* bare wurtzite ZnO(10-10), top Zn atom (originally bonded to 3 O) carrying 2 Cl and 1 en (the surface has 2 H on its O atoms; en = ethylenediamine), 1.34 nm² cell: r2SCAN+rVV10 (remark: a state may be metastable) Bader charge on Zn 1.21 e, total Bader charge on the ligands -1.09 e, outward displacement of the Zn atom 2.19 Å, shortest zinc–surface bond length 1.93 Å, number of surface bonds retained by the Zn atom 1